Calculated properties

Crystal	Symmetry	Functional	Remark	me* [m0]
rhombohedral Mg₃BeTeS₃	R3m, rhombohedral	r2SCAN+D4	-	0.37
rhombohedral IrRbS₂	R3̄m, rhombohedral	LDA	-	0.34
GaPS2TeSe	P1	SCAN+rVV10	-	0.72
monoclinic Cd₃SbBrCl₂	Pm, monoclinic	PBEsol	-	0.17
rhombohedral AlCdPS	R3m, rhombohedral	AK13	-	0.33
tetragonal Zn₂CuBS₄	I4̄, tetragonal	HSEsol	-	0.36
AlPO2S2	P1	MS2	-	0.83
tetragonal Au₂MgGeS₄	I4̄, tetragonal	PBEsol+D3(BJ)	doubtful: the gap is so narrow that the bands may be inverted	0.07
monoclinic KSeO₂Cl	P2₁/m, monoclinic	MGGAC	doubtful	0.52
Mg3Hg4S5Se2	R3m	HSEsol	-	0.12
rhombohedral LaH₂I	R3̄m, rhombohedral	r2SCAN+D3(BJ)	-	1.92
monoclinic TeSe₅	C2, monoclinic	PBEsol	doubtful: the gap is so narrow that the bands may be inverted	0.07
tetragonal NaBSiS₄	I4̄, tetragonal	HLE16	-	1.06
monoclinic ordered BeTe₀.₂₅S₀.₇₅	Pm, monoclinic	mBJ	doubtful	0.51
triclinic ZnPSeS₂	P1̄, triclinic	r2SCAN+D3(BJ)	-	0.28
rhombohedral GaCdAsS	R3m, rhombohedral	r²SCAN	-	0.07
monoclinic BiAcRb₂S₄	P2/m, monoclinic	r²SCAN	doubtful	0.42
trigonal CuSrLiF₆	P312, trigonal	mBEEF	-	4.99
CsRbK2Au2Bi2	Pm	PBEsol	-	0.24
tetragonal Ca₃AsIBr₂	P4/mmm, tetragonal	MS2	-	0.37
orthorhombic Sn₃ZnO₄	Pmm2, orthorhombic	optB88-vdW	-	0.49
monoclinic NbScO₄	C2/m, monoclinic	SCAN+rVV10	-	1.04
orthorhombic InLiSSe	I2₁2₁2₁, orthorhombic	SCAN+rVV10	-	0.27
trigonal Ga₅InAs₆	P3m1, trigonal	HSE06	-	0.05